Task: estimate the r²SCAN+rVV10 result for TlAgTiTe3 in P21/m.
Answer: mean Bader basin volume (Tl) 29.9 Å³, mean Bader basin volume (Ag) 20.1 Å³, mean Bader basin volume (Ti) 11.2 Å³ and mean Bader basin volume (Te) 35.5 Å³

Q: What does r²SCAN+rVV10 give for C23H18Ag2N12 in P1, No. 1?
A: The mean Bader basin volume (Ag) is 20.7 Å³, the mean Bader basin volume (C) is 9.8 Å³, the mean Bader basin volume (N) is 17.3 Å³ and the mean Bader basin volume (H) is 6.5 Å³.

Task: estimate the r²SCAN result for TiPd3In in C2/m.
Answer: mean Bader basin volume (Ti) 10.2 Å³, mean Bader basin volume (Pd) 18.0 Å³ and mean Bader basin volume (In) 16.1 Å³

Task: estimate the r²SCAN+rVV10 result for C18H10F2N2O4 in P21/c.
Answer: mean Bader basin volume (C) 8.9 Å³, mean Bader basin volume (H) 5.1 Å³, mean Bader basin volume (O) 16.8 Å³, mean Bader basin volume (N) 13.8 Å³ and mean Bader basin volume (F) 15.3 Å³

Q: What does r²SCAN give for NbCoB4 in P6/mmm, No. 191?
A: The mean Bader basin volume (Nb) is 11.0 Å³, the mean Bader basin volume (Co) is 8.4 Å³ and the mean Bader basin volume (B) is 7.4 Å³.

Q: What does r²SCAN give for Ti2Pd8P in Immm, No. 71?
A: The mean Bader basin volume (Ti) is 9.7 Å³, the mean Bader basin volume (Pd) is 16.7 Å³ and the mean Bader basin volume (P) is 12.1 Å³.

Q: What does r²SCAN give for LaMgIn in P-62m, No. 189?
A: The mean Bader basin volume (La) is 27.0 Å³, the mean Bader basin volume (Mg) is 10.8 Å³ and the mean Bader basin volume (In) is 48.3 Å³.

Q: What does r²SCAN+rVV10 give for La7SbSe5 in Cmcm?
A: The mean Bader basin volume (La) is 25.8 Å³, the mean Bader basin volume (Sb) is 44.8 Å³ and the mean Bader basin volume (Se) is 32.6 Å³.